Computed values

NiBr2 in R-3m | rVV10 | formation enthalpy: -0.67 eV atom⁻¹ [lab value: formation enthalpy = -212.1 kJ/mol (298.15 K)]
zincblende CdSe in #216 | PBE+D3(BJ) (remark: doubtful: it includes the strain energy of another functional's geometry) | formation enthalpy: -0.54 eV atom⁻¹ [lab value: CdSe (hexagonal, P63mc): formation enthalpy = -136 kJ/mol, or -0.705 eV/atom]
InGa3S4, sheet | SevenNet-0 (machine-learned potential) | formation enthalpy: -0.61 eV atom⁻¹
ordered Si$_{0.5}$Ge$_{0.5}$O$_2$ in #20 | DFT (PBE) | formation enthalpy: -2.18 eV atom⁻¹
Sr$_2$OI$_2$ in #72 | DFT (PBE) | formation enthalpy: -2.24 eV atom⁻¹
NbTaLi$_2$O$_6$ in #146 | MS2 (remark: doubtful: it includes the strain energy of another functional's geometry) | formation enthalpy: -2.63 eV atom⁻¹
CaSnO3 in R-3 | MACE-MPA-0+D3(BJ) (machine-learned potential) | formation enthalpy: -2.54 eV atom⁻¹
ordered W$_{0.5}$Mo$_{0.5}$Te$_2$ in #31, ultrathin sheet, 1 layer | MACE-MPA-0 (machine-learned potential) (remark: doubtful: it includes the strain energy of another functional's geometry) | formation enthalpy: -0.20 eV atom⁻¹